First-principles data

Within DFT-r2SCAN, Tc$_{2}$VO$_{9}$ [Cmc2$_{1}$] is found to have a mean V spin magnetic moment including the spin polarization it induces of 0.84 μ_B.

CuKBr$_{2}$F [P2$_{1}$/m] was studied in r2SCAN+U+rVV10, where its mean Cu spin magnetic moment including the spin polarization it induces equals 1 μ_B.

FeMgGeO$_{4}$ [Imma] was studied in r2SCAN+U, where its mean Fe spin magnetic moment including the spin polarization it induces equals 4 μ_B.

Within r2SCAN+U, FeCo$_{2}$F$_{8}$ [Fmm2] is found to have a mean Fe spin magnetic moment including the spin polarization it induces of 5 μ_B.

Within r2SCAN+U, Sn2VF6 [C2/c] is found to have a mean V spin magnetic moment including the spin polarization it induces of 3 μ_B.

SrIrV2O8 [P-3m1] was studied in DFT-r2SCAN, where its mean Ir spin magnetic moment including the spin polarization it induces equals 0.98 μ_B.

Zn$_{2}$CoLa$_{8}$ [C2/m] was studied in DFT-r2SCAN, where its mean Co spin magnetic moment including the spin polarization it induces equals 0.93 μ_B.

Within DFT-r2SCAN, NbCu$_{2}$GdSr$_{2}$O$_{8}$ [I4/mcm] is found to have a mean Gd spin magnetic moment including the spin polarization it induces of 6.98 μ_B and a mean Cu spin magnetic moment including the spin polarization it induces of 0.63 μ_B.

Within r2SCAN+U+rVV10, PbMn2Br6 [C2/m] is found to have a mean Mn spin magnetic moment including the spin polarization it induces of 5 μ_B.

Within r2SCAN+U+rVV10, VFr$_{2}$Cl$_{5}$ [P4/mmm] is found to have a mean V spin magnetic moment including the spin polarization it induces of 2 μ_B.

Within DFT-r2SCAN, Zn2MnS3 [Cc] is found to have a mean Mn spin magnetic moment including the spin polarization it induces of 4.92 μ_B.

Within DFT-r2SCAN, SrTaF6 [R-3m] is found to have a mean Ta spin magnetic moment including the spin polarization it induces of 1 μ_B.